DFT results

Calculations on an isolated sheet of Sn4PtS10 (space group C2/m, monoclinic) (2 layers) with r2SCAN+D3(BJ) yield an ionization energy of 6.7 eV.
Calculations on a neutral Si-on-As antisite defect in MgRh6SiAs3 (space group P-6m2, hexagonal) (33-atom cell) with HSE yield a density of states N(E) averaged over approximately E_F ± 0.4 eV of 0.304 states/eV per atom.
With DFT-LDA, we obtain for the (11-20) surface of BaSrPtGe (space group R3m) (6.6 Å film) a work function of 3.0 eV.
Calculations on the Ni2CuSn4 (10-11) surface (space group R-3m, rhombohedral) (3.6 Å film) with GGA-PBEsol yield a work function of 4.3 eV.